Computed values

When the dissociation step *SiFN(CH3)2 → *N(CH3)2 + *SiF on the (110) facet of CoSi2 terminated by both Co and Si is calculated with rev-vdW-DF2 (remark: not checked against measurements; the surface itself rearranges), the reaction energy (each species adsorbed separately) is -0.59 eV.